Formula & Space group & Method & Remark & Magnetic moment per atom [μ_B/atom] \\
\hline
Hf$_{2}$VTiN$_{4}$ & Pmm2, orthorhombic & HSE06 & - & 0.2 \\
VAu$_{2}$ & Immm, orthorhombic & PBEsol & not the ground state & 0.5 \\
PdNi5 & Cmmm & LDA & - & 0.6 \\
Ni$_{7}$Ge & Fm-3m, cubic & HSE12 & - & 0.7 \\